- BCo$_2$Ga$_2$La (No. 123): SCAN+rVV10 (remark: doubtful: it includes the strain energy of another functional's geometry) enthalpy of formation -0.48 eV per atom
- C15 TaV$_2$: r2SCAN+rVV10 enthalpy of formation -0.12 eV per atom
- AlMgRh$_2$ (No. 123): hybrid DFT (HSE06) enthalpy of formation -1.07 eV per atom
- CsPdBr3 (C2/m): DFT (r2SCAN) enthalpy of formation -1.20 eV per atom